trigonal V2Te3I4 (P-3m1) by r²SCAN+D4 => theoretical Eg 0.97 eV
VO(AsO4) (P4/n) by r²SCAN+rVV10 => E_f -1.90 eV per atom
trigonal Na3Ba2SrTi3Ta3O18 (P3m1) by DD-r²SCANH with spin-orbit coupling => theoretical Eg 4.03 eV
cubic Y6Al2O (Fm-3m) by DFT-PBEsol => net magnetic moment μ 0.00 μB per atom
rhombohedral CaAl9Bi2Sb7Te (R3m), temperature: 300 by DFT-r2SCAN => largest principal value of the r2SCAN BTE lattice thermal conductivity tensor at 300 K 17.03 W/m-K, average lattice thermal conductivity κL at 300 K without isotope scattering (Boltzmann transport equation, r2SCAN) 13.21 W/m-K, 4-phonon to total scattering rate ratio for heat-carrying modes (phonon BTE, r2SCAN, 300 K) 25.3 %, thermal-conductivity-weighted median phonon mean free path at 300 K from r2SCAN BTE calculations 78.1 nm, κ_lat along the a axis at 300 K from the phonon Boltzmann equation in r2SCAN 17.03 W/m-K, phonon thermal conductivity along b at 300 K from r²SCAN Boltzmann transport calculations 17.03 W/m-K
cubic BaSrTiSnO6 (F-43m), (100) facet by DFT-r2SCAN => specific surface energy 1.18 J/m2
tetragonal Zn2SnGeP4 (I-4) by DFT-r2SCAN => V/N 21.2 Å^3/atom
cubic Nb12RhGe3 (Fm-3), spin-orbit: if heavy by anisotropic Eliashberg theory in r²SCAN => anisotropic Migdal–Eliashberg critical temperature Tc (r²SCAN, SOC-corrected where applicable) 12.5 K
orthorhombic La2SnTe7 (Cmmm) by DFT-PBEsol => line resistivity at 8 nm linewidth and 300 K (square cross-section) 45.1 μΩ·cm
monoclinic Ga4Hf3Ge2O16 (C2/m) by DFT-r2SCAN => ρ 7.11 g/cm3, energy relative to the most stable decomposition products 60 meV per atom, E_coh per atom 5.93 eV per atom
Hf3H8 (R-3m) by DFT-r2SCAN => V/N 7.6 Å^3/atom
rhombohedral zirconium diselenide (ZrSe2) (R-3m) by r²SCAN+D4 => modulus of elasticity in shear 15 GPa, E-modulus 39 GPa
triclinic ordered Mg0.25Hg0.75As4 (P1) by DFT-r2SCAN => modulus of elasticity in shear 17 GPa, E-modulus 44 GPa
Al2GeO5 (C2/c) by DFT-HSE06 => E_f -2.59 eV per atom
orthorhombic MgGe2F6 (Pmn21) by r²SCAN+rVV10 => ρ 3.71 g/cm3, energy relative to the most stable decomposition products 67 meV per atom, E_coh per atom 4.45 eV per atom
Li3Mg2CdBi3 (Imm2) by r²SCAN+rVV10 => net magnetic moment μ 0.00 μB per atom